Simulation summary

Compound; Space group; Theory; Cell volume per atom [Å³/atom]
TaBiV2O10 (tantalum bismuth vanadium oxide); Pm; DFT (PBE); 14.0